Task: estimate the r2SCAN meta-GGA result for Ge4Y5 (space group Cmce) (a > c > b).
Answer: unit cell dimension a 14.752 angstrom, b 7.705 angstrom and c-axis length 7.716 angstrom

Task: estimate the DFT (PBEsol) result for Sn-doped BaTiO3 perovskite (7 Sn replacing Ti per 8 f.u.) (one quasi-random cell, stress-free, space group Pm-3m, pseudocubic axes a ≤ b ≤ c) (remark: not checked against measurements; its symmetry isn't settled).
Answer: unit-cell dimension a 4.103 angstrom, b 4.103 angstrom, c-axis length 4.103 angstrom, volume per formula unit 69.09 Å3 and average bond angle at the anions bridging octahedra 180.0 deg

Q: What does r2SCAN+rVV10 give for wurtzite-structure AlN containing 33.3 at.% magnesium and 16.7 at.% vanadium relative to total cations (fully relaxed Al24Mg16V8N48 supercell, one special quasi-random structure) (remark: not checked against measurements)?
A: The a-axis length is 3.212 angstrom and the unit-cell parameter c is 5.014 angstrom.

Task: estimate the HSE06 hybrid DFT result for AlN (wurtzite), Dy content 16.7% of cation sites (fully relaxed Al40Dy8N48 supercell, one special quasi-random structure) (remark: not checked against measurements).
Answer: a-axis length 3.226 angstrom and unit-cell parameter c 5.082 angstrom

Q: What does DFT (PBEsol) give for wurtzite-structure GaN containing 33.3 at.% magnesium and 16.7 at.% niobium relative to total cations (fully relaxed Ga24Mg16Nb8N48 supercell, one special quasi-random structure) (remark: not checked against measurements)?
A: The a-axis length is 3.305 angstrom and the unit-cell parameter c is 5.197 angstrom.

Task: estimate the r2SCAN+rVV10 result for perovskite SrTiO3 with 1 Ga for Ti and 1 Nb for Ti in 4 formula units (lowest arrangement found, stress-free, space group P4, pseudocubic axes a ≤ b ≤ c) (remark: not checked against measurements).
Answer: unit-cell dimension a 3.897 angstrom, b 3.897 angstrom, c-axis length 3.951 angstrom, volume per formula unit 60.01 Å3 and average bond angle at the anions bridging octahedra 172.1 deg

Task: estimate the DFT (PBEsol) result for wurtzite-structure GaN containing 12.5 at.% zinc and 12.5 at.% tin relative to total cations (fully relaxed Ga36Zn6Sn6N48 supercell, one special quasi-random structure) (remark: not checked against measurements).
Answer: a-axis length 3.232 angstrom and unit-cell parameter c 5.254 angstrom

Q: What does DFT (PBEsol) give for layered hexagonal (held flat) AlN with La on 8.33% of the cation sites, with the dopants filling whole columns along c (stress-free, Al44La4N48 cell) (remark: not checked against measurements)?
A: The a-axis length is 3.429 angstrom and the unit-cell parameter c is 4.158 angstrom.

Task: estimate the DFT (PBEsol) result for Pca2₁ HfO2 with 6.25% Sc on cation sites, compensated by vacancies on 1.56% of O sites ((111) film, biaxial strain ε = -3%, one quasi-random cation arrangement in a Hf30Sc2O63 cell) (remark: not checked against measurements).
Answer: a-axis length 5.151 angstrom, lattice parameter b 4.963 angstrom and unit-cell parameter c 5.017 angstrom

Q: What does DFT (PBEsol) give for wurtzite-structure AlN containing 16.7 at.% beryllium and 16.7 at.% zirconium relative to total cations (fully relaxed Al32Be8Zr8N48 supercell, one special quasi-random structure) (remark: not checked against measurements)?
A: The a-axis length is 3.177 angstrom and the unit-cell parameter c is 4.899 angstrom.

Task: estimate the HSE06 hybrid DFT result for FE o-phase HfO2 (Pca2_1) containing clusters of adjacent substitutional La atoms (12.5% of cations) and compensating O vacancies (3.12% of O sites) (relaxed lattice, Hf28La4O62 simulation cell) (remark: not checked against measurements; the polar phase is strongly distorted).
Answer: a-axis length 5.263 angstrom, lattice parameter b 5.130 angstrom and unit-cell parameter c 5.179 angstrom

Task: estimate the r2SCAN+rVV10 result for wurtzite AlN with Ga on 12.5% of the cation sites and Gd on 12.5% of the cation sites (stress-free, one quasi-random Al36Ga6Gd6N48 cell) (remark: not checked against measurements).
Answer: a-axis length 3.203 angstrom and unit-cell parameter c 5.109 angstrom